Computed values

compound & system & method & remark & result \\
\hline
amorphous phase of HfSiO$_4$ & reaction Hf-O + H2 → Hf-H + H-O of one molecule with one Hf-O bond, before the molecule arrives at one representative 2.06 Å Hf–O bond, attacked Hf coordinated by 6 O, leaving O by 3 Hf at 111° and 115° to that bond & r2SCAN+rVV10 & a learned potential made the glass & Bader charge of the attacked Hf 2.65 e; Bader charge of the leaving O -1.28 e \\
amorphous phase of Hf$_2$Si$_2$O$_5$N$_2$ & reaction Hf-N + NH3 → Hf-NH2 + H-N of one molecule with one Hf-N bond, one representative 2.33 Å Hf–N bond, first shell of attacked Hf: 6 O + 1 N, of leaving N: 1 Si + 3 Hf at 90°, 101° and 114° from the bond, values at the reaction saddle point & r2SCAN+rVV10 & a learned potential made the glass; other bonds change too & Bader charge of the attacked Hf 2.62 e; Bader charge of the leaving N -1.90 e; Bader charge of the molecule's N -1.40 e; Bader charge of the transferred H 0.44 e \\
amorphous phase of HfO$_2$ & reaction Hf-O + NH3 → Hf-NH2 + H-O of one molecule with one Hf-O bond, at one 3.55 Å bond picked for a low transition state, with the attacked Hf bonded to 6 O, and the leaving O to 3 Hf at angles of 85°, 95° and 126° to the bond, at the transition state & r2SCAN+rVV10 & a learned potential made the glass; other bonds change too; the attacked bond doesn't fully break & Bader charge of the attacked Hf 2.63 e; Bader charge of the leaving O -1.34 e; Bader charge of the molecule's N -1.45 e; Bader charge of the transferred H 0.53 e \\
amorphous phase of HfAl$_2$O$_5$ & reaction Hf-O + HF → Hf-F + H-O of one molecule with one Hf-O bond, at one 2.07 Å bond picked for a low product, with the attacked Hf bonded to 7 O, and the leaving O to 2 Al and 1 Hf at angles of 103° and 104° to the bond, before the molecule comes & r2SCAN+rVV10 & a learned potential made the glass & Bader charge of the attacked Hf 2.62 e; Bader charge of the leaving O -1.53 e \\